Li2TaNbO6 in R3, Zr substituting for Nb, 1 in 4; DFT-PBEsol; total spin moment per cell: 0.996 μ_B; maximum local spin moment: 0.067 μ_B
scheelite-type CaMoO4 in I41/a, (001) surface, 5.7 Å film; DFT-PBEsol; average distance from each atom to its closest neighbor: 1.860 Å; separation of the film's two opposite outermost atomic planes: 4.633 Å; minimum interatomic distance: 1.748 Å
β-Si3N4, neutral H interstitial, supercell size: 28 atoms, chemical potential limit: N-rich; r2SCAN+rVV10 (remark: doubtful: it includes the strain energy of another functional's geometry); formation enthalpy: 4.10 eV
MoSi3C4 in P3m1, neutral Si-on-Mo antisite, 32-atom cell; DFT-r2SCAN; density of states N(E) averaged over approximately E_F ± 0.4 eV: 0.211 states/eV per atom
(010)-oriented Sb4Se3Te3 surface in C2/m, monoclinic, t_film = 8.3 Å; PET-OMAD-S+D3(BJ) (machine-learned potential); surface energy: 0.68 J/m^2
(11-20)-oriented MoTiC surface in P3m1, trigonal, t_film = 4.5 Å; DFT-PBEsol; density of states N(E) averaged over approximately E_F ± 0.2 eV: 0.828 states/eV per atom
ZrTi2HfS8 in P2/m, monoclinic; DFT (LDA); cell volume per atom: 19.1 A^3/atom
WGeSi, (110) film, about 14 Å thick; DFT (LDA); DOS at E_F: 0.633 states/eV per atom